- cubic Ir(111) on an orthorhombic Si2CN4(100) substrate: r2SCAN+rVV10 (remark: this method failed a lab check: work of separation) work of separation 2.04 J/m²
- rhombohedral Sb2Te3(0001) on a trigonal SrMg2N2(0001) substrate: r2SCAN+rVV10 work of separation 0.50 J/m², shortest distance across 3.01 Å, interface dipole 0.68 eV
- I4/mmm Ba2ZrO4(001) on I4/mmm Ca2ZnN2(001): r2SCAN+rVV10 work of separation 0.64 J/m², shortest distance across 2.39 Å, interface dipole -0.65 eV
- Ga-terminated Ti2GaC(0001) (211 MAX structure) covered by Al3Sc(111): r2SCAN+rVV10 work of separation 2.43 J/m², work of adhesion (at most twice the metal's surface energy) 2.43 J/m², contact angle 52 degrees, spacing 2.29 Å
- fcc Pt(100) on a spinel Co3O4(100) substrate: r2SCAN+rVV10 (remark: this method failed a lab check: work of separation) work of separation 2.57 J/m²
- cubic Cs2PtCl6(100) on a HfO2(010) (Pbca) substrate: r2SCAN+rVV10 work of separation 0.25 J/m², shortest distance across 2.81 Å, interface dipole -1.64 eV
- tetragonal Zr3GeO8(001) on a ferroelectric orthorhombic ZrO2(100) substrate: r2SCAN+rVV10 work of separation 3.30 J/m², shortest distance across 2.12 Å, interface dipole -0.21 eV
- I4/mmm MoSi2(001) on I4/mmm Rb2HgO2(001): r2SCAN+rVV10 (remark: this method failed a lab check: work of separation) work of separation 0.30 J/m²